Computed values

the Se impurity in Al44Ga4N48 was studied in VASP (PBEsol, Makov-Payne), where its (+/−) depth equals -0.101 eV and its correlation energy U equals 0.314 eV.
Co1 Nd1 Si2 [No. 63] was studied in r2SCAN, where its density equals 6.29 g/cm³, its energy above competing phases equals -24 meV/atom and its states at Fermi level equals 0.47 per eV per atom.
Within r2SCAN, Pt1 Si53 [No. 160] is found to have a formation energy of 0.01 eV/atom.
Within r2SCAN, B2 Be1 O4 [No. 122] is found to have a formation energy of -2.58 eV/atom.
Within PBEsol, Ca2 H6 Mg1 [No. 139] is found to have a net magnetic moment of 0.00 μB/atom.
Within Band-to-band tunnelling model with HSE06 gap and PBE momentum matrix elements, a 20 µm thick 3C-C layer with a doping concentration of 4 × 10¹⁵ cm⁻³ (remark: an upper limit) is found to have a log10 of the tunnelling current at breakdown of -20 A/cm².
Within r2SCAN, a Cu1 Sb1 Sr1(0001) slab [No. 194] is found to have a work function of 1.68 eV.
Within PBE, a cubic zirconium(II) oxide(111) slab is found to have a work function of 4.04 eV.
Within r2SCAN, double perovskite tricalcium tellurate is found to have a net magnetic moment of 0.00 μB/atom.
Within r2SCAN+rVV10, a Te8 Zr11(001) slab [No. 10] is found to have a surface energy of 1.12 J/m2.
Within r2SCAN, Al1 Mg2 O6 Ta1 [No. 146] is found to have a calculated band gap of 5.07 eV.
Ru3 Sb2 Zr2 [No. 160] was studied in r2SCAN, where its volume equals 18.4 Å³/atom.